Relaxed structures from a DFT study of interstitial B at the C core of the Frank partial of vacancy type in SiC (P63mc)

They can include metastable forms and reference structures, such as a clean host or a free molecule. Learned potentials proposed many of the starting structures, and made any amorphous part.

The defect in the dipole's cell (BC360Si360, net moment 1 μB), relaxed in r2SCAN:
721
Lattice="15.9459 -19.0004 0.0069 16.0182 19.0004 0.1043 0 0 12.3107" pbc="T T T"
C 15.904 -14.162 0.02
Si 17.698 -13.531 0.044
C 17.713 -11.615 0.049
Si 15.939 -10.962 0.032
C 15.942 -9.069 0.035
Si 15.993 -5.929 0.048
Si 12.568 -3.358 0.042
Si 3.554 0.336 0.046
C 3.565 2.28 0.045
Si 21.259 -10.847 0.07
C 21.257 -8.967 0.065
Si 19.476 -8.414 0.056
Si 24.805 -8.026 0.069
C 19.49 -6.53 0.064
Si 21.245 -5.851 0.072
C 16.047 -4.06 0.066
C 21.262 -3.988 0.084
Si 17.807 -3.433 0.083
C 17.882 -1.561 0.114
C 12.7 -1.526 0.08
Si 10.981 -0.905 0.062
Si 16.141 -0.937 0.102
Si 21.363 -0.909 0.133
C 10.936 0.892 0.077
C 16.111 0.929 0.127
Si 14.37 1.542 0.108
C 8.943 2.907 0.112
Si 5.353 3.028 0.086
C 14.277 3.404 0.101
C 19.483 3.42 0.128
Si 10.71 3.755 0.095
Si 21.24 3.984 0.132
Si 16.019 4.053 0.109
C 5.35 4.962 0.077
C 10.676 5.612 0.088
Si 7.103 5.786 0.082
C 21.267 5.842 0.101
C 16 5.927 0.099
Si 12.45 6.377 0.091
Si 17.763 6.568 0.101
C 7.123 7.686 0.073
C 12.467 8.256 0.083
C 17.766 8.46 0.088
Si 10.661 8.691 0.078
Si 15.992 9.078 0.085
C 10.668 10.572 0.067
Si 19.533 1.551 0.184
C 7.355 -1.114 0.288
C 21.269 0.918 0.277
Si 9.092 1.064 0.255
C 8.055 -3.538 1.449
C 25.261 0.461 1.358
C 16.764 -16.739 1.549
C 13.227 -14.042 1.533
C 9.729 -11.121 1.526
Si 13.286 -10.833 1.55
C 7.951 -8.425 1.506
Si 11.525 -8.178 1.534
C 11.545 -6.303 1.534
C 6.172 -5.728 1.504
Si 8.008 -5.365 1.493
Si 9.848 -3.085 1.544
C 2.639 -2.896 1.504
Si 4.477 -2.309 1.505
Si 24.233 -1.1 1.54
Si 0.763 0.334 1.521
Si 27.183 0.528 1.507
C 18.601 -14.167 1.587
Si 15.023 -13.484 1.556
Si 20.378 -13.446 1.61
C 15.041 -11.568 1.566
C 20.39 -11.535 1.608
Si 18.598 -10.966 1.592
C 18.6 -9.073 1.591
C 13.276 -8.945 1.553
C 23.93 -8.729 1.609
Si 16.833 -8.447 1.579
Si 22.124 -8.283 1.606
C 16.856 -6.561 1.586
C 22.127 -6.419 1.609
Si 18.619 -5.926 1.602
Si 13.357 -5.849 1.562
Si 23.875 -5.699 1.603
C 18.659 -4.056 1.618
C 13.422 -3.999 1.58
C 23.852 -3.88 1.598
Si 15.199 -3.423 1.604
Si 20.406 -3.396 1.628
Si 25.506 -2.97 1.598
C 29.116 -2.932 1.589
C 15.286 -1.557 1.632
C 10.024 -1.228 1.64
Si 13.554 -0.932 1.622
C 4.43 -0.331 1.595
C 30.879 -0.302 1.597
C 13.527 0.914 1.635
Si 11.772 1.483 1.634
C 6.286 2.422 1.629
C 27.359 2.515 1.59
Si 2.638 2.909 1.574
Si 29.179 3.025 1.618
C 11.65 3.305 1.632
C 16.884 3.437 1.65
Si 23.869 3.791 1.58
Si 13.39 3.98 1.637
C 8.013 5.252 1.632
C 23.926 5.634 1.595
C 13.358 5.834 1.631
C 18.632 5.927 1.643
Si 25.748 5.987 1.616
Si 9.768 6.11 1.628
Si 15.117 6.533 1.635
Si 20.408 6.499 1.638
C 9.796 7.992 1.619
Si 7.982 8.396 1.612
C 15.121 8.421 1.626
C 20.414 8.379 1.626
Si 23.991 8.695 1.614
Si 13.329 8.943 1.621
Si 18.654 9.07 1.628
C 13.324 10.843 1.61
C 18.644 10.966 1.622
Si 11.517 11.305 1.605
Si 22.201 11.376 1.617
Si 16.864 11.633 1.615
C 11.505 13.219 1.597
C 16.849 13.557 1.607
Si 13.227 14.091 1.595
Si 18.649 14.171 1.609
Si 14.977 16.758 1.594
C 20.498 -1.538 1.664
Si 18.739 -0.934 1.657
C 7.472 -0.764 1.728
C 18.689 0.929 1.708
Si 16.95 1.561 1.668
Si 8.003 3.352 1.653
C 22.083 3.356 1.676
Si 18.632 4.053 1.661
C 8.852 -0.125 1.806
Si 22.163 1.513 1.856
Si 6.109 0.491 2.075
Si 24.475 1.271 2.841
Si 7.247 -2.569 2.864
C 8.872 -6.041 3.034
Si 5.34 -4.957 3.039
C 5.382 -2.991 3.026
C 14.03 -16.691 3.055
Si 15.859 -16.089 3.085
C 15.903 -14.164 3.098
Si 17.698 -13.533 3.121
Si 12.376 -13.307 3.071
C 17.713 -11.616 3.126
C 12.385 -11.399 3.085
Si 15.939 -10.963 3.11
Si 21.258 -10.848 3.148
Si 10.639 -10.597 3.068
C 15.943 -9.07 3.113
C 21.257 -8.967 3.143
C 10.616 -8.716 3.07
Si 14.187 -8.375 3.096
Si 19.476 -8.414 3.134
Si 24.805 -8.026 3.147
Si 8.864 -7.911 3.052
C 14.215 -6.499 3.101
C 19.49 -6.53 3.141
C 24.809 -6.157 3.142
Si 15.995 -5.929 3.124
Si 21.245 -5.851 3.149
Si 10.689 -5.622 3.07
Si 26.531 -5.261 3.142
C 16.049 -4.06 3.14
C 10.752 -3.759 3.082
Si 12.58 -3.365 3.12
Si 22.999 -3.308 3.135
C 26.5 -3.333 3.137
Si 28.165 -2.331 3.122
C 23.161 -1.413 3.109
C 1.664 -0.315 3.07
C 28.057 -0.272 3.073
Si 3.472 0.318 3.115
Si 29.951 0.357 3.128
C 3.553 2.273 3.119
C 24.689 3.087 3.101
Si 26.536 3.316 3.134
C 5.346 4.96 3.148
Si 23.067 6.314 3.144
C 10.668 10.571 3.145
Si 14.181 11.555 3.148
C 14.155 13.496 3.138
C 19.546 13.508 3.148
Si 15.937 14.19 3.143
C 15.906 16.119 3.137
Si 17.728 16.755 3.149
C 21.262 -3.988 3.161
Si 17.808 -3.433 3.159
C 17.884 -1.561 3.187
C 12.729 -1.536 3.17
Si 11.027 -0.906 3.171
Si 16.143 -0.938 3.174
Si 21.363 -0.909 3.21
C 11.036 0.892 3.209
C 16.112 0.928 3.196
Si 14.371 1.542 3.177
C 8.956 2.852 3.189
Si 5.346 3.036 3.16
C 14.279 3.403 3.175
C 19.483 3.42 3.204
Si 10.716 3.74 3.176
Si 21.24 3.984 3.21
Si 16.02 4.053 3.184
C 26.596 5.234 3.155
C 10.676 5.601 3.167
Si 7.1 5.787 3.164
C 21.267 5.842 3.18
C 16.001 5.926 3.176
Si 12.45 6.374 3.169
Si 17.763 6.568 3.179
C 7.121 7.686 3.153
C 23.072 8.182 3.152
C 12.466 8.253 3.161
C 17.766 8.459 3.169
Si 10.66 8.69 3.156
Si 21.319 8.939 3.164
Si 15.991 9.078 3.164
C 21.306 10.825 3.16
C 15.979 10.982 3.155
Si 19.547 11.583 3.156
Si 9.223 0.991 3.289
Si 19.534 1.551 3.259
C 21.27 0.918 3.353
C 25.26 0.461 4.436
Si 8.01 -5.28 4.537
C 8.058 -3.397 4.464
Si 6.114 0.463 4.458
C 16.763 -16.74 4.629
C 13.227 -14.042 4.611
Si 15.023 -13.485 4.633
C 15.041 -11.569 4.644
C 9.729 -11.121 4.604
Si 13.286 -10.833 4.627
C 13.278 -8.945 4.631
C 7.947 -8.428 4.586
Si 11.529 -8.178 4.611
C 11.552 -6.302 4.609
Si 13.362 -5.852 4.639
C 6.19 -5.69 4.578
Si 9.866 -3.08 4.616
C 2.642 -2.889 4.577
Si 4.479 -2.279 4.581
Si 24.232 -1.1 4.618
Si 0.762 0.334 4.611
Si 27.183 0.528 4.585
C 18.6 -14.169 4.665
Si 20.378 -13.456 4.691
C 20.39 -11.54 4.685
Si 18.598 -10.968 4.669
C 18.601 -9.074 4.669
C 23.93 -8.728 4.686
Si 16.833 -8.447 4.656
Si 22.124 -8.282 4.683
C 16.856 -6.561 4.664
C 22.127 -6.418 4.687
Si 18.619 -5.926 4.679
Si 23.875 -5.698 4.681
C 18.659 -4.056 4.695
C 13.432 -4.004 4.657
C 23.852 -3.88 4.676
Si 15.207 -3.425 4.681
Si 20.406 -3.396 4.705
Si 25.506 -2.969 4.676
C 29.115 -2.932 4.668
C 15.307 -1.56 4.711
C 20.499 -1.538 4.74
C 10.021 -1.239 4.721
Si 13.585 -0.93 4.703
Si 18.74 -0.935 4.733
C 4.382 -0.327 4.661
C 30.878 -0.303 4.681
C 13.573 0.916 4.723
Si 11.836 1.496 4.725
Si 16.953 1.56 4.742
C 6.28 2.435 4.711
C 27.358 2.515 4.668
Si 2.638 2.907 4.655
Si 29.179 3.024 4.696
Si 8.008 3.332 4.718
C 11.668 3.312 4.712
C 16.886 3.436 4.726
Si 23.869 3.791 4.658
Si 13.402 3.986 4.714
Si 18.633 4.053 4.738
C 8.015 5.239 4.703
C 23.926 5.634 4.674
C 13.364 5.838 4.709
C 18.633 5.927 4.721
Si 25.747 5.987 4.694
Si 9.767 6.106 4.703
Si 15.12 6.536 4.713
Si 20.408 6.5 4.717
C 9.795 7.99 4.695
Si 7.981 8.398 4.689
C 15.122 8.422 4.704
C 20.414 8.38 4.705
Si 23.989 8.694 4.694
Si 13.329 8.943 4.698
Si 18.656 9.077 4.705
C 13.324 10.843 4.688
C 18.648 10.977 4.697
Si 11.517 11.305 4.683
Si 22.212 11.397 4.693
Si 16.867 11.637 4.691
C 11.504 13.22 4.675
C 16.855 13.56 4.683
Si 13.226 14.091 4.673
Si 18.657 14.183 4.685
Si 14.976 16.758 4.674
C 8.786 -0.223 4.828
C 18.691 0.928 4.783
C 22.083 3.355 4.754
Si 22.161 1.512 4.934
C 7.434 -0.73 5.062
Si 7.241 -2.48 5.927
Si 24.474 1.271 5.919
C 14.029 -16.69 6.133
Si 12.376 -13.306 6.149
Si 10.638 -10.593 6.145
C 10.613 -8.71 6.145
Si 8.862 -7.895 6.117
C 8.87 -6.013 6.087
Si 10.693 -5.62 6.141
Si 5.348 -4.932 6.114
C 5.389 -2.968 6.098
Si 15.857 -16.088 6.163
C 15.902 -14.163 6.175
Si 17.696 -13.532 6.198
C 17.712 -11.615 6.203
C 12.384 -11.397 6.162
Si 15.939 -10.962 6.187
Si 21.258 -10.845 6.222
C 15.943 -9.07 6.191
C 21.257 -8.965 6.219
Si 14.187 -8.376 6.174
Si 19.476 -8.413 6.211
Si 24.805 -8.025 6.224
C 14.216 -6.501 6.181
C 19.489 -6.529 6.219
C 24.809 -6.157 6.22
Si 15.996 -5.93 6.202
Si 21.244 -5.851 6.227
Si 26.53 -5.26 6.219
C 16.052 -4.061 6.22
C 21.262 -3.987 6.239
C 10.765 -3.762 6.152
Si 12.59 -3.365 6.194
Si 17.81 -3.434 6.237
Si 22.999 -3.307 6.213
C 26.5 -3.333 6.215
Si 28.164 -2.331 6.201
C 12.748 -1.537 6.236
C 23.16 -1.412 6.187
Si 11.051 -0.903 6.234
C 1.695 -0.306 6.157
C 28.055 -0.271 6.152
Si 3.532 0.338 6.202
Si 29.949 0.357 6.208
C 3.561 2.277 6.201
Si 5.36 3.001 6.238
C 24.689 3.087 6.179
Si 26.536 3.316 6.212
Si 10.726 3.745 6.249
C 5.349 4.947 6.226
C 26.596 5.235 6.233
C 10.678 5.604 6.242
Si 7.098 5.785 6.233
Si 23.067 6.314 6.222
Si 12.452 6.376 6.245
C 7.12 7.686 6.226
C 23.071 8.183 6.231
C 12.467 8.255 6.238
C 17.767 8.463 6.245
Si 10.66 8.691 6.232
Si 21.321 8.946 6.239
Si 15.993 9.081 6.241
C 10.668 10.571 6.222
C 21.31 10.836 6.232
C 15.981 10.985 6.231
Si 14.182 11.556 6.225
Si 19.552 11.593 6.232
C 14.158 13.498 6.214
C 19.554 13.519 6.224
Si 15.942 14.194 6.219
C 15.913 16.124 6.215
Si 17.739 16.765 6.227
C 17.892 -1.563 6.266
Si 16.156 -0.938 6.254
Si 21.362 -0.91 6.288
C 11.058 0.895 6.262
C 16.133 0.927 6.277
Si 9.248 1.002 6.32
Si 14.4 1.545 6.259
Si 19.531 1.55 6.338
C 8.965 2.852 6.257
C 14.288 3.406 6.254
C 19.482 3.419 6.283
Si 21.239 3.983 6.288
Si 16.026 4.055 6.263
C 21.267 5.841 6.257
C 16.004 5.929 6.254
Si 17.766 6.57 6.256
C 21.268 0.917 6.432
C 8.077 -3.432 7.503
C 25.26 0.461 7.514
Si 8.016 -5.293 7.604
C 16.765 -16.738 7.706
C 18.6 -14.165 7.741
C 13.227 -14.041 7.689
Si 15.023 -13.484 7.712
C 15.041 -11.568 7.722
C 9.729 -11.118 7.681
Si 18.597 -10.964 7.745
Si 13.286 -10.833 7.705
C 18.599 -9.071 7.747
C 13.277 -8.945 7.708
C 7.951 -8.417 7.659
Si 16.832 -8.446 7.735
Si 11.527 -8.178 7.687
C 16.855 -6.56 7.743
C 11.549 -6.304 7.686
Si 13.361 -5.852 7.717
C 6.191 -5.688 7.653
C 13.431 -4.004 7.736
Si 9.879 -3.084 7.679
C 2.653 -2.88 7.656
C 29.117 -2.93 7.745
Si 4.493 -2.267 7.652
Si 24.232 -1.1 7.696
Si 0.768 0.336 7.684
Si 27.183 0.529 7.663
C 27.359 2.516 7.746
Si 2.637 2.911 7.729
Si 23.869 3.791 7.736
Si 20.374 -13.44 7.754
C 20.388 -11.53 7.757
C 23.93 -8.727 7.763
Si 22.123 -8.282 7.76
C 22.126 -6.418 7.765
Si 18.618 -5.926 7.758
Si 23.874 -5.698 7.759
C 18.658 -4.055 7.775
C 23.851 -3.88 7.754
Si 15.208 -3.425 7.76
Si 20.406 -3.396 7.784
Si 25.505 -2.969 7.754
C 15.313 -1.561 7.787
C 20.499 -1.538 7.82
C 10.059 -1.242 7.769
Si 13.593 -0.93 7.776
Si 18.74 -0.935 7.815
C 4.449 -0.307 7.751
C 30.882 -0.301 7.758
C 8.85 -0.223 7.79
C 13.589 0.916 7.792
Si 11.857 1.502 7.785
Si 16.954 1.56 7.828
C 6.301 2.43 7.782
Si 29.179 3.025 7.775
C 11.674 3.317 7.785
Si 8.017 3.355 7.781
C 16.885 3.437 7.807
C 22.083 3.355 7.832
Si 13.406 3.989 7.791
Si 18.632 4.053 7.817
C 8.015 5.253 7.771
C 23.926 5.634 7.751
C 13.366 5.841 7.786
C 18.633 5.928 7.798
Si 25.747 5.989 7.772
Si 9.769 6.113 7.777
Si 15.121 6.537 7.79
Si 20.408 6.501 7.793
C 9.795 7.994 7.771
Si 7.981 8.399 7.763
C 15.122 8.424 7.78
C 20.414 8.382 7.779
Si 23.991 8.7 7.769
Si 13.33 8.945 7.775
Si 18.656 9.078 7.78
C 13.324 10.845 7.765
C 18.65 10.98 7.771
Si 11.517 11.306 7.76
Si 22.211 11.401 7.768
Si 16.868 11.639 7.768
C 11.505 13.22 7.752
C 16.859 13.564 7.76
Si 13.228 14.093 7.75
Si 18.663 14.189 7.762
Si 14.979 16.76 7.751
C 18.691 0.928 7.866
C 7.507 -0.758 7.992
Si 22.161 1.512 8.012
Si 6.152 0.493 8.204
Si 7.26 -2.572 8.935
Si 24.474 1.271 8.996
C 14.031 -16.69 9.211
Si 15.86 -16.087 9.241
Si 12.376 -13.306 9.227
C 12.384 -11.396 9.24
Si 10.638 -10.592 9.223
C 10.613 -8.708 9.223
Si 8.86 -7.895 9.197
C 8.864 -6.011 9.168
Si 10.69 -5.623 9.218
Si 5.347 -4.948 9.191
C 10.755 -3.77 9.228
C 5.402 -2.974 9.167
C 1.69 -0.308 9.233
C 28.057 -0.271 9.229
C 15.904 -14.162 9.254
Si 17.699 -13.531 9.276
C 17.714 -11.614 9.281
Si 15.939 -10.962 9.265
Si 21.257 -10.846 9.3
C 15.942 -9.069 9.269
C 21.256 -8.966 9.297
Si 14.186 -8.374 9.253
Si 19.475 -8.413 9.289
Si 24.805 -8.026 9.302
C 14.213 -6.499 9.26
C 19.489 -6.529 9.297
C 24.809 -6.157 9.297
Si 15.994 -5.929 9.282
Si 21.244 -5.851 9.305
Si 26.531 -5.26 9.297
C 16.048 -4.06 9.301
C 21.262 -3.988 9.318
Si 12.584 -3.364 9.271
Si 17.808 -3.433 9.317
Si 22.999 -3.308 9.291
C 26.501 -3.332 9.292
Si 28.165 -2.33 9.278
C 17.886 -1.562 9.348
C 12.754 -1.537 9.305
C 23.16 -1.413 9.265
Si 11.06 -0.9 9.3
Si 16.147 -0.938 9.337
Si 3.512 0.331 9.281
Si 29.953 0.358 9.285
C 11.084 0.9 9.304
Si 9.28 1.067 9.294
Si 14.38 1.543 9.346
C 3.561 2.285 9.275
C 8.977 2.904 9.311
Si 5.342 3.078 9.294
C 24.689 3.087 9.257
Si 26.536 3.317 9.29
C 14.28 3.405 9.336
Si 10.729 3.76 9.32
Si 16.021 4.054 9.343
C 5.342 4.987 9.289
C 26.596 5.235 9.31
C 10.683 5.615 9.318
Si 7.103 5.795 9.307
C 21.268 5.842 9.334
C 16.002 5.927 9.332
Si 23.067 6.315 9.299
Si 12.454 6.38 9.322
Si 17.764 6.569 9.333
C 7.122 7.691 9.303
C 23.072 8.184 9.305
C 12.468 8.258 9.315
C 17.766 8.46 9.319
Si 10.661 8.692 9.309
Si 21.32 8.943 9.314
Si 15.992 9.08 9.318
C 10.668 10.572 9.3
C 21.309 10.831 9.307
C 15.98 10.985 9.307
Si 14.182 11.557 9.302
Si 19.55 11.588 9.309
C 14.158 13.498 9.291
C 19.553 13.516 9.302
Si 15.942 14.194 9.296
C 15.916 16.124 9.292
Si 17.744 16.763 9.305
Si 21.362 -0.91 9.367
C 16.119 0.928 9.363
Si 19.533 1.551 9.418
C 19.482 3.42 9.361
Si 21.24 3.984 9.365
C 21.269 0.917 9.511
C 8.039 -3.391 10.609
C 25.26 0.461 10.591
Si 6.185 0.641 10.612
C 7.949 -8.424 10.735
C 6.179 -5.707 10.732
Si 7.998 -5.293 10.681
C 2.66 -2.884 10.733
Si 4.512 -2.293 10.744
B 8.858 -0.276 10.704
Si 27.183 0.529 10.74
C 16.767 -16.737 10.784
C 18.603 -14.165 10.821
C 13.227 -14.041 10.766
Si 15.023 -13.483 10.789
Si 20.38 -13.447 10.845
C 15.041 -11.567 10.799
C 20.392 -11.535 10.84
C 9.729 -11.119 10.759
Si 18.599 -10.966 10.824
Si 13.286 -10.832 10.783
C 18.6 -9.073 10.824
C 13.276 -8.944 10.786
C 23.93 -8.727 10.841
Si 16.832 -8.447 10.812
Si 22.124 -8.283 10.838
Si 11.526 -8.176 10.767
C 16.855 -6.561 10.821
C 22.127 -6.419 10.842
C 11.544 -6.3 10.767
Si 18.618 -5.926 10.836
Si 13.356 -5.849 10.797
Si 23.875 -5.699 10.836
C 13.422 -3.999 10.818
C 23.852 -3.88 10.832
Si 15.2 -3.423 10.84
Si 9.872 -3.101 10.762
Si 25.506 -2.969 10.832
C 29.118 -2.931 10.822
C 10.064 -1.29 10.804
Si 24.233 -1.1 10.774
C 4.475 -0.308 10.835
C 30.884 -0.301 10.835
Si 0.772 0.336 10.766
C 6.261 2.538 10.843
C 27.359 2.516 10.823
Si 2.642 2.912 10.811
Si 23.869 3.791 10.813
C 23.926 5.634 10.828
Si 25.748 5.988 10.849
C 9.796 7.996 10.849
Si 7.982 8.399 10.843
Si 23.99 8.695 10.846
C 13.325 10.845 10.843
C 18.645 10.968 10.844
Si 11.518 11.306 10.838
Si 22.208 11.386 10.845
Si 16.866 11.636 10.845
C 11.505 13.22 10.829
C 16.855 13.562 10.835
Si 13.228 14.092 10.828
Si 18.657 14.179 10.841
Si 14.98 16.759 10.828
C 18.658 -4.055 10.853
Si 20.406 -3.396 10.862
C 15.295 -1.557 10.87
C 20.497 -1.538 10.898
Si 13.567 -0.93 10.861
Si 18.738 -0.934 10.893
C 13.543 0.917 10.884
C 18.689 0.929 10.944
Si 11.793 1.493 10.872
Si 16.95 1.561 10.906
Si 29.179 3.025 10.852
C 11.654 3.314 10.869
Si 8.016 3.363 10.857
C 16.884 3.436 10.885
C 22.083 3.356 10.909
Si 13.393 3.984 10.872
Si 18.631 4.053 10.895
C 8.02 5.259 10.85
C 13.361 5.838 10.864
C 18.632 5.927 10.876
Si 9.771 6.116 10.856
Si 15.118 6.535 10.868
Si 20.408 6.5 10.87
C 15.122 8.422 10.858
C 20.413 8.379 10.855
Si 13.33 8.945 10.853
Si 18.654 9.071 10.855
Si 22.162 1.513 11.09
C 7.654 -0.108 11.602
Si 24.475 1.271 12.074
C 8.859 -6.02 12.246
Si 7.205 -2.857 12.215
C 14.03 -16.69 12.287
Si 15.859 -16.087 12.317
Si 12.376 -13.306 12.304
C 12.384 -11.397 12.317
Si 10.638 -10.594 12.301
C 10.612 -8.711 12.301
Si 14.186 -8.374 12.33
Si 8.86 -7.901 12.272
C 14.213 -6.499 12.336
Si 10.682 -5.623 12.304
Si 5.297 -5.018 12.276
C 10.74 -3.764 12.32
C 5.328 -3.103 12.265
C 23.161 -1.413 12.342
C 1.707 -0.307 12.306
C 28.056 -0.271 12.306
C 24.689 3.087 12.334
C 24.809 -6.158 12.375
Si 26.531 -5.261 12.374
Si 22.999 -3.308 12.368
C 26.501 -3.333 12.369
Si 28.165 -2.331 12.355
Si 29.95 0.357 12.361
Si 26.536 3.316 12.367
C 26.596 5.235 12.388
Si 23.067 6.314 12.377
C 23.072 8.182 12.384
Si 21.318 8.937 12.392
C 21.303 10.823 12.385
C 15.98 10.982 12.385
Si 14.182 11.556 12.38
Si 19.533 11.565 12.387
C 14.158 13.497 12.369
C 19.516 13.473 12.381
Si 15.942 14.192 12.374
C 15.916 16.123 12.369
Si 17.744 16.763 12.381
